Q: What does transition-state theory on PBEsol give for a single Bi adatom at a close-packed step of V(110) (remark: the same calculation in r2SCAN+rVV10 missed its lab check on barriers; the adatom is metastable, as it's lower once it enters or rearranges the surface)?
A: The periphery-diffusion hopping rate per path along the foot of the step at 25 °C is 1.4e+06 s⁻¹, the periphery-diffusion hopping rate per path along the foot of the step at 100 °C is 2.2e+07 s⁻¹, the periphery-diffusion hopping rate per path along the foot of the step at 250 °C is 5.3e+08 s⁻¹ and the periphery-diffusion hopping rate per path along the foot of the step at 400 °C is 3.1e+09 s⁻¹.

Q: What does transition-state theory on PBEsol with r²SCAN+rVV10's prefactor give for a single Pd adatom at an A step (with a square microfacet) of Cu(111) (remark: the same calculation in r2SCAN+rVV10 missed its lab check on barriers)?
A: The periphery-diffusion hopping rate per path along the foot of the step at 25 °C is 560000 s⁻¹, the periphery-diffusion hopping rate per path along the foot of the step at 100 °C is 1.3e+07 s⁻¹, the periphery-diffusion hopping rate per path along the foot of the step at 250 °C is 4.5e+08 s⁻¹ and the periphery-diffusion hopping rate per path along the foot of the step at 400 °C is 3.2e+09 s⁻¹.

Task: estimate the transition-state theory on PBEsol result for an isolated Fe atom adsorbed at the B-type ledge of Ru(0001) (triangular microfacet geometry) (remark: the same calculation in r2SCAN+rVV10 missed its lab check on barriers).
Answer: periphery-diffusion hopping rate per path along the foot of the step at 25 °C 3000 s⁻¹, periphery-diffusion hopping rate per path along the foot of the step at 100 °C 190000 s⁻¹, periphery-diffusion hopping rate per path along the foot of the step at 250 °C 2.1e+07 s⁻¹ and periphery-diffusion hopping rate per path along the foot of the step at 400 °C 2.8e+08 s⁻¹

Q: What does transition-state theory on r²SCAN+rVV10 with PBEsol's prefactor give for the Fe monomer at an A step (square microfacet) on Hf(0001) (remark: this method missed its lab check on barriers; functionals disagree on its spin; the slab's magnetism may be an artefact)?
A: The periphery-diffusion hopping rate per path along the foot of the step at 25 °C is 1700 s⁻¹, the periphery-diffusion hopping rate per path along the foot of the step at 100 °C is 130000 s⁻¹, the periphery-diffusion hopping rate per path along the foot of the step at 250 °C is 1.9e+07 s⁻¹ and the periphery-diffusion hopping rate per path along the foot of the step at 400 °C is 3.1e+08 s⁻¹.